SbRh3 in Pm-3m / sX-LDA / V/N 14.4 Å³ per atom
BaZn2AlGe in No. 44 / GGA-PBEsol / V/N 21.1 Å³ per atom
In3P2 in R-3m / WC / computed E_g 0.00 eV
SnSi5C6 in No. 1 / HSE / m_e* 0.31 m₀